{"compound": "single oxygen vacancy with an added NH unit near the amorphous Al₂O₃/amorphous InGaZnO₄ heterointerface", "system": "depth in a-Al₂O₃ = 5.1 Å, relative to interface 1", "method": "r2SCAN meta-GGA", "remark": "one site in one model; the passivant doesn't stay bonded at the defect; not checked against measurements", "binding energy (positive if bound) relative to a free NH radical (charge +1 before and after) [eV]": 4.22}